First-principles data

Formula, Symmetry, Case, Method, Cutoff frequency for 50% of the phonon heat transport in 100 nm grains [1/cm], Cutoff frequency for 90% of the phonon heat transport in 100 nm grains [1/cm]
Li2CaHfF8, I-4, at 600 K, r2SCAN, 54, 217
rocksalt CaPo, -, evaluated at temperature T = 300 K, r2SCAN+rVV10, 53, 72
CaSi2B2O8, P-1, at 300 K, r2SCAN, 145, 483
Na2Ti3Cl8, "C2/m, no. 12", evaluated at temperature T = 300 K, r2SCAN+U, 49, 134